Simulation summary

formula & symmetry & theory & remark & net magnetization [μB/atom] \\
\hline
NbP & P6̄m2 & r2SCAN meta-GGA & - & 0.00 \\
HfSc₂Se₄ & Pm & r2SCAN+rVV10 & the magnetic order is undecided & 0.01 \\
Ca₂H₆Ir & P3̄m1 & r2SCAN meta-GGA & - & 0.00 \\
CCuNb₂ & P6₃/mmc & r2SCAN meta-GGA & - & 0.00 \\
MgNb₂O₉Pb₃ & C2/m & r2SCAN meta-GGA & - & 0.00 \\
Cu₂NiZn & P4/mmm & r2SCAN meta-GGA & - & 0.00 \\
Cl₈SnTh & C2 & r2SCAN+rVV10 & - & 0.00 \\
Ba₃Cu₂O₅S₂Sc₂ & I4/mmm & r2SCAN meta-GGA & - & 0.00 \\
AlFe₂Ru & F4̄3m & r2SCAN meta-GGA & - & 1.49 \\
GeMgO₃ & Pna2₁ & r2SCAN meta-GGA & - & 0.00 \\
zinc-blende CdSe & F4̄3m & r2SCAN+rVV10 & - & 0.00 \\
CuLi₂O₄V & I4̄2m & r2SCAN+rVV10 & - & 0.00 \\
Li₂NO₂P & Cmc2₁ & HSE06 hybrid DFT & - & 0.00 \\
Hg₂LuNaO₄ & C2/m & r2SCAN meta-GGA & - & 0.00 \\
As₂ILaO₄ & Amm2 & r2SCAN+rVV10 & - & 0.00 \\
perovskite F₃KMg & - & HSE06 hybrid DFT & - & 0.00 \\
Na3GaP2 & Ibam & r2SCAN meta-GGA & - & 0.00 \\
ordered W₀.₅Mo₀.₅O₃ & Pc & r2SCAN meta-GGA & - & 0.00 \\
OsRhAs2 & P21/m & r2SCAN meta-GGA & - & 0.00 \\
Br₄Cs₂KRb & R3̄m & r2SCAN meta-GGA & - & 0.00 \\
TiO(SeO4) & P21/c & r2SCAN meta-GGA & - & 0.00 \\
BaF₂O₂Zr & Cmc2₁ & r2SCAN meta-GGA & - & 0.00 \\
CuLu₃S₇Si & P6₃ & r2SCAN meta-GGA & - & 0.00 \\
HgGa2Te2Br4 & P2/m & r2SCAN+rVV10 & - & 0.00 \\
Ge₃Th₄ & I4̄3d & r2SCAN meta-GGA & - & 0.00 \\
Li2HgBr2 & I4/mmm & r2SCAN+rVV10 & - & 0.00 \\
BaThIr2N2 & P-4m2 & r2SCAN meta-GGA & - & 0.00 \\
BaZnOTe & R3m & r2SCAN meta-GGA & - & 0.00 \\
ScZrH3 & R-3m & r2SCAN meta-GGA & - & 0.00 \\
BaO₆PbSn₂ & R3 & HSE06 hybrid DFT & - & 0.00 \\
MgPd₂Sn & Cmcm & r2SCAN meta-GGA & - & 0.00 \\
C₂In₃Y₇ & Cmmm & r2SCAN meta-GGA & - & 0.00 \\